* Sr3O(CO4) [I4/mcm], n-type conduction: HSE06 with spin–orbit coupling S (600 K, doping 1e+18 cm⁻³) -780 μV K⁻¹, S (600 K, doping 1e+19 cm⁻³) -582 μV K⁻¹, S (600 K, doping 1e+20 cm⁻³) -383 μV K⁻¹, S (600 K, doping 1e+21 cm⁻³) -183 μV K⁻¹
* ordered In0.125Ga0.875As [F-43m], valence-band holes: r2SCAN with spin–orbit coupling (remark: The undoped crystal's own electrons and holes change the coefficient by 10 μV/K or more up to 10¹⁸ per cm³ at 900 K, and the second set's often at heavier doping and lower temperature too. Those values hang on the gap, and on giving electrons and holes the same relaxation time. r2SCAN usually makes a gap too narrow. HSE06 gives these bands a gap of 1.00 eV) S (600 K, doping 1e+18 cm⁻³) 549 μV K⁻¹, S (600 K, doping 1e+19 cm⁻³) 360 μV K⁻¹, S (600 K, doping 1e+20 cm⁻³) 184 μV K⁻¹, S (600 K, doping 1e+21 cm⁻³) 75 μV K⁻¹
* Ba4RhSbO8 [Cmmm], electrons: r2SCAN with spin–orbit coupling (remark: The undoped crystal's own electrons and holes change the coefficient by 10 μV/K or more up to 10¹⁹ per cm³ at 600 K and up to 10¹⁹ at 900 K, and the second set's often at heavier doping and lower temperature too. Those values hang on the gap, and on giving electrons and holes the same relaxation time. r2SCAN usually makes a gap too narrow. HSE06 gives these bands a gap of 1.84 eV) S (600 K, doping 1e+18 cm⁻³) -401 μV K⁻¹, S (600 K, doping 1e+19 cm⁻³) -409 μV K⁻¹, S (600 K, doping 1e+20 cm⁻³) -230 μV K⁻¹, S (600 K, doping 1e+21 cm⁻³) -53 μV K⁻¹
* Ba2MgBi2 [Cmc21], holes: r2SCAN with spin–orbit coupling (remark: The undoped crystal's own electrons and holes change the coefficient by 10 μV/K or more up to 10¹⁸ per cm³ at 600 K and up to 10¹⁹ at 900 K, and the second set's often at heavier doping and lower temperature too. Those values, of which some even have their sign reversed, hang on the gap, and on giving electrons and holes the same relaxation time. r2SCAN usually makes a gap too narrow. HSE06 gives these bands a gap of 0.47 eV) S (600 K, doping 1e+18 cm⁻³) 420 μV K⁻¹, S (600 K, doping 1e+19 cm⁻³) 326 μV K⁻¹, S (600 K, doping 1e+20 cm⁻³) 161 μV K⁻¹, S (600 K, doping 1e+21 cm⁻³) 37 μV K⁻¹
* Li2Ti3O7 [P21/m], electrons: r2SCAN with spin–orbit coupling S (600 K, doping 1e+18 cm⁻³) -739 μV K⁻¹, S (600 K, doping 1e+19 cm⁻³) -540 μV K⁻¹, S (600 K, doping 1e+20 cm⁻³) -343 μV K⁻¹, S (600 K, doping 1e+21 cm⁻³) -154 μV K⁻¹
* Cu4TiSe4 [I-42m], electrons: r2SCAN with spin–orbit coupling (remark: The undoped crystal's own electrons and holes change the coefficient by 10 μV/K or more up to 10¹⁸ per cm³ at 900 K, and the second set's often at heavier doping and lower temperature too. Those values hang on the gap, and on giving electrons and holes the same relaxation time. r2SCAN usually makes a gap too narrow. HSE06 gives these bands a gap of 2.05 eV) S (600 K, doping 1e+18 cm⁻³) -719 μV K⁻¹, S (600 K, doping 1e+19 cm⁻³) -521 μV K⁻¹, S (600 K, doping 1e+20 cm⁻³) -325 μV K⁻¹, S (600 K, doping 1e+21 cm⁻³) -152 μV K⁻¹
* Pt3In7 [Im-3m], valence-band holes: HSE06 with spin–orbit coupling S (600 K, doping 1e+18 cm⁻³) -3 μV K⁻¹, S (600 K, doping 1e+19 cm⁻³) -3 μV K⁻¹, S (600 K, doping 1e+20 cm⁻³) -3 μV K⁻¹, S (600 K, doping 1e+21 cm⁻³) -5 μV K⁻¹
* Tl3TaSe4 [I-43m], n-type conduction: r2SCAN with spin–orbit coupling S (600 K, doping 1e+18 cm⁻³) -642 μV K⁻¹, S (600 K, doping 1e+19 cm⁻³) -445 μV K⁻¹, S (600 K, doping 1e+20 cm⁻³) -260 μV K⁻¹, S (600 K, doping 1e+21 cm⁻³) -124 μV K⁻¹
* InGaSnF6 [P3m1], electrons: HSE06 with spin–orbit coupling S (600 K, doping 1e+18 cm⁻³) -565 μV K⁻¹, S (600 K, doping 1e+19 cm⁻³) -369 μV K⁻¹, S (600 K, doping 1e+20 cm⁻³) -193 μV K⁻¹, S (600 K, doping 1e+21 cm⁻³) -82 μV K⁻¹
* Mg15ZnO16 [P4/mmm], electrons: r2SCAN with spin–orbit coupling S (600 K, doping 1e+18 cm⁻³) -456 μV K⁻¹, S (600 K, doping 1e+19 cm⁻³) -262 μV K⁻¹, S (600 K, doping 1e+20 cm⁻³) -99 μV K⁻¹
* ordered Hf0.75Zr0.25O2 [P1], valence-band holes: HSE06 with spin–orbit coupling S (600 K, doping 1e+18 cm⁻³) 760 μV K⁻¹, S (600 K, doping 1e+19 cm⁻³) 562 μV K⁻¹, S (600 K, doping 1e+20 cm⁻³) 367 μV K⁻¹, S (600 K, doping 1e+21 cm⁻³) 193 μV K⁻¹
* BaP4Te2 [Pnma], electrons: r2SCAN with spin–orbit coupling S (600 K, doping 1e+18 cm⁻³) -568 μV K⁻¹, S (600 K, doping 1e+19 cm⁻³) -374 μV K⁻¹, S (600 K, doping 1e+20 cm⁻³) -204 μV K⁻¹, S (600 K, doping 1e+21 cm⁻³) -94 μV K⁻¹